First-principles data

When TaZr2Te6 (P-3m1) is calculated with rVV10, the density of electronic states g(E) within roughly 0.2 eV on either side of the Fermi level is 0.492 states/eV per atom.
We ran DFT (PBEsol) on CdSm2Y (P4mm) and found that its density of electronic states g(E) within roughly 0.2 eV on either side of the Fermi level is 4.374 states/eV per atom, its average Fermi velocity is 0.652 10⁵ m/s, its spin polarization near EF is 77.16 % and its maximum local spin moment is 6.144 μ_B.
We ran HSE12s on BaPtGa3 (I4mm) and found that its density of electronic states g(E) within roughly 0.2 eV on either side of the Fermi level is 0.415 states/eV per atom.
We ran OFR2 on Cu2InMnSe4 (I-42m) and found that its density of electronic states g(E) within roughly 0.2 eV on either side of the Fermi level is 0.374 states/eV per atom, its spin polarization near EF is 93.10 % and its maximum local spin moment is 4.072 μ_B.
We ran HSE06 hybrid DFT on Zr2CuHg (P4/mmm) and found that its density of electronic states g(E) within roughly 0.2 eV on either side of the Fermi level is 0.812 states/eV per atom, its average Fermi velocity is 4.682 10⁵ m/s, its Voigt–Reuss–Hill shear modulus is 31.82 GPa, its modulus of elasticity (Hill average) is 87.05 GPa, its C11 is 128.1 GPa and its C12 is 95.59 GPa.
We ran LDA (VWN) on CaLa2InN (P4/mmm) and found that its density of electronic states g(E) within roughly 0.2 eV on either side of the Fermi level is 0.511 states/eV per atom.
When CuAl (P6/mmm) (using the NiAl cell parameters) is calculated with DFT-LDA, the density of electronic states g(E) within roughly 0.2 eV on either side of the Fermi level is 0.271 states/eV per atom.
When IrGe2 (Fm-3m) is calculated with r2SCAN+rVV10, the density of electronic states g(E) within roughly 0.2 eV on either side of the Fermi level is 0.397 states/eV per atom, the Drude ħω_p (rms average over x, y and z) is 6.431 eV and the bulk resistivity × MFP, directional mean is 10.69 10⁻¹⁶ Ω m².